Simulation summary

[r2SCAN] Zr impurity at the Σ9 (221)[1-10] symmetric tilt grain boundary in face-centered cubic Rh, most favorable segregation site, 1 solute per 0.87 nm²: d_min(Zr-Rh) at the Zr solute = 2.51 Å, Bader charge of solute Zr = 1.75 e, V_Voronoi of the Zr solute = 16.1 Å3